Calculated properties

Compound  Case  Functional  Remark  Result
Ca-substituted polar orthorhombic ZrO2 with Ca on 9.38% of cation sites and 4.69% of the O sites vacant to compensate it  cell and ions relaxed to zero stress, single Zr29Ca3O61 SQS cell  r2SCAN+rVV10  the polar phase is strongly distorted  effective coordination number of Ca 6.5; mean bond length around Ca 2.329 Å; effective coordination number of Zr 6.4; mean bond length around Zr 2.135 Å; effective coordination number of O 3.3; mean bond length around O 2.146 Å
antipolar orthorhombic (Pbca) Hf0.5Zr0.5O2 doped with 3.12 cat.% Ca, charge-compensated by oxygen vacancies on 1.56% of the O sites  epitaxial constraint: polar phase (111), biaxial strain +2%, orientation of lowest energy for this phase, 1 SQS, Zr16Hf15CaO63  r2SCAN+rVV10  -  effective coordination number of Ca 6.1; mean bond length around Ca 2.337 Å; effective coordination number of Hf 6.7; mean bond length around Hf 2.142 Å; effective coordination number of Zr 6.7; mean bond length around Zr 2.160 Å
antipolar orthorhombic (Pbca) ZrO2 with Ca on 3.12% of the cation sites and compensating vacancies on 1.56% of the O sites  clamped to the polar phase's (111) plane at -2% biaxial strain, in its own lowest orientation, one quasi-random Zr31CaO63 cell  r2SCAN+rVV10  -  effective coordination number of Ca 5.9; mean bond length around Ca 2.286 Å; effective coordination number of Zr 6.7; mean bond length around Zr 2.133 Å; effective coordination number of O 3.4; mean bond length around O 2.134 Å
periodic (001) heterostructure of alternating B1-phase MgO and CaO layers  fully relaxed P4/mmm cell, repeat of 1 + 1 cation layers  r2SCAN+rVV10  not checked against measurements  effective coordination number of Ca 6; maximum calcium offset with respect to its site in the ideal structure 0.00 Å; maximum oxygen offset with respect to its site in the ideal structure 0.00 Å
tetragonal (P42/nmc) phase of HfO2 doped with Ca on 6.25% of cation sites, with 3.12% of the O sites vacant for charge compensation  epitaxial constraint: polar phase (001), biaxial strain +2%, orientation of lowest energy for this phase, 1 SQS, Hf30Ca2O62  r2SCAN+rVV10  the tetragonal cell is distorted, and is tetragonal only on average  effective coordination number of Ca 6.1; mean bond length around Ca 2.373 Å; effective coordination number of Hf 6.3; mean bond length around Hf 2.132 Å; effective coordination number of O 3.2; mean bond length around O 2.139 Å
vacancy-compensated Ca-doped HfO2 (monoclinic, P21/c) with 6.25% Ca on cation sites and 3.12% vacancies on O sites  cell and ions relaxed to zero stress, single Hf30Ca2O62 SQS cell  r2SCAN+rVV10  -  effective coordination number of Ca 5.8; mean bond length around Ca 2.261 Å; effective coordination number of Hf 6.6; mean bond length around Hf 2.121 Å; effective coordination number of O 3.4; mean bond length around O 2.127 Å
periodic (001) heterostructure of alternating SrTiO3 and CaZrO3 perovskite layers  cation planes per layer: 1/1, stress: zero, SG Pc  r2SCAN+rVV10  not checked against measurements  effective coordination number of Ca 7.4; maximum calcium offset with respect to its site in the ideal structure 0.31 Å; mean bond distance around Ti 1.942 Å; shortest Ti bond length 1.863 Å; effective coordination number of Ti 5.3; maximum titanium offset with respect to its site in the ideal structure 0.19 Å
monoclinic P21/c ZrO2 co-doped with Ca (6.25%) and W (6.25%) on the cation sublattice  cell and ions relaxed to zero stress, single Zr28Ca2W2O64 SQS cell  r2SCAN+rVV10  -  effective coordination number of Ca 6.7; mean bond length around Ca 2.289 Å; effective coordination number of Zr 6.6; mean bond length around Zr 2.139 Å; effective coordination number of W 6.3; mean bond length around W 1.972 Å
perovskite SrTiO3 with 4 Ca for Sr in 8 formula units  one quasi-random cell, (001) film at +3% biaxial strain, space group Pm  r2SCAN+rVV10  not checked against measurements; for one orientation of the dopants  effective coordination number of Ca 7.8; maximum calcium offset with respect to its site in the ideal structure 0.59 Å; mean bond distance around Ti 1.918 Å; shortest Ti bond length 1.802 Å; effective coordination number of Ti 4.9; maximum titanium offset with respect to its site in the ideal structure 0.29 Å